Simulation summary

Q: What does DFT (PBEsol) give for ordered NiZr0.5Ti0.5 (Pm) (3 + 3 superlattice)?
A: The average distance between Ti and its 7 nearest neighbours is 2.569 Å and the average distance between Zr and its 7 nearest neighbours is 2.649 Å.

Task: estimate the PET-OMat-S (machine-learned potential) result for Sc2MnFeCoAl (P2/m) (2 + 2 superlattice).
Answer: atomic volume 14.9 Å³ per atom

Q: What does DFT (r2SCAN) give for SrCdBiH (P4/nmm)?
A: The hole conductivity effective mass (directional harmonic mean) is 0.304 mₑ and the median energy of optical transitions is 3.137 eV.

Task: estimate the AM05 result for Nb5Pd (P4/mmm).
Answer: atomic volume 17.2 Å³ per atom